{"formula": "Ca2LaRhO6", "sg": "P21/c", "xc": "r2SCAN", "O 2p PDOS per atom integrated over occupied states": 4.9, "centroid of the occupied O 2p PDOS (E_F = 0) [eV]": -2.65}
{"formula": "ordered Ge0.5Si0.5O2", "sg": "P3121", "xc": "GW (G₀W₀@r²SCAN)", "computed smallest direct gap [eV]": 8.29, "QP weight at the VBM": 0.81, "Z(CBM)": 0.86, "computed band gap in the presence of spin-orbit coupling [eV]": 8.19, "computed lowest direct energy gap with spin–orbit effects [eV]": 8.29}
{"formula": "FrAm2Cl8", "sg": "C2/m", "xc": "r²SCAN+rVV10", "size of the spin moment per americium atom with spin-orbit interaction included [Bohr magnetons]": 5.34, "net spin magnetisation including spin-orbit coupling [μB per formula unit]": 10.67}
{"formula": "Pd3Au12In", "sg": "P4/mmm", "xc": "r2SCAN", "Pd 4d PDOS per atom integrated over occupied states": 9.5, "centroid of the occupied Pd 4d PDOS (E_F = 0) [eV]": -2.07, "Au 5d PDOS per atom integrated over occupied states": 9.7, "centroid of the occupied Au 5d PDOS (E_F = 0) [eV]": -4.28, "In 5s PDOS per atom integrated over occupied states": 1.3, "centroid of the occupied In 5s PDOS (E_F = 0) [eV]": -6.49}
{"formula": "indium trichloride", "sg": "R-3", "xc": "r²SCAN+rVV10 shifted to the HSE06 gap", "static refractive index n(0)": 1.83, "electronic dielectric constant": 3.34, "index of refraction at 589 nm": 1.86, "zero-frequency electronic birefringence Δn(0)": 0.021, "589 nm birefringence": 0.023, "Abbe number V_d": 35}
{"formula": "Cs2PdIrO4", "sg": "Amm2", "xc": "r²SCAN shifted to the HSE06 gap", "static refractive index n(0)": 1.98, "electronic dielectric constant": 3.91, "index of refraction at 589 nm": 2.18, "zero-frequency electronic birefringence Δn(0)": 0.614, "589 nm birefringence": 0.993, "threshold energy for direct absorption of 1 per micrometer [eV]": 2.60}
{"formula": "Sr2PtP2", "sg": "C2/m", "xc": "r2SCAN", "real permittivity ε′ at 633 nm": 3.5, "imaginary permittivity ε″ at 633 nm": 9.2}
{"formula": "C24H22FeN4O2", "sg": "P-1", "xc": "r²SCAN+rVV10", "energy above the hull (EAH) [meV per atom]": 198, "cohesive energy of the solid [eV per atom]": 5.10, "ρ [g/cm³]": 1.60}
{"formula": "C6H14ClGdN10O7", "sg": "P-1", "xc": "r²SCAN+rVV10", "asymptotic Curie temperature [K]": -0.33}
{"formula": "KAgMnCl4", "sg": "P21/m", "xc": "r²SCAN+U+rVV10", "m_e* (5° from [100]) [m_e]": 0.45, "conduction-band effective mass along b [m_e]": 0.47, "electron effective mass at 5° from c* [m_e]": 0.52}
{"formula": "La4Au3Ga", "sg": "Pmm2", "xc": "r2SCAN", "D(E_F) [per eV per atom]": 0.85}
{"formula": "Y2CoIrGa4", "sg": "Amm2", "xc": "r2SCAN", "volume [Å³ per atom]": 17.8}
{"formula": "BeVF4", "sg": "Cmcm", "xc": "r²SCAN+U shifted to the HSE06 gap", "index of refraction along a at a wavelength of 589 nm": 1.45, "n_b(589 nm)": 1.46, "refractive index for 589 nm light polarised parallel to the c-axis": 1.47}
{"formula": "Ag3NiCl6", "sg": "R-3", "xc": "r²SCAN+U", "average QTAIM atomic volume of Ag [Å³]": 19.2, "average QTAIM atomic volume of Ni [Å³]": 10.3, "average QTAIM atomic volume of Cl [Å³]": 25.7}
{"formula": "Zr2V4Si3C3", "sg": "C2/c", "xc": "r2SCAN", "unscreened Drude ħω_p [eV]": 2.31, "lowest principal unscreened plasma frequency [eV]": 1.91, "position of the lowest plasmon resonance [eV]": 21.09, "solar absorptance α_s (opaque) [%]": 43, "visible light transmission (VLT) through a 10 nm film [%]": 26, "hyperbolic spectral bandwidth Δ(ħω) [eV]": 0.00}
{"formula": "HfTi2C", "sg": "Cmmm", "xc": "r2SCAN", "D(E_F) [per eV per atom]": 0.72}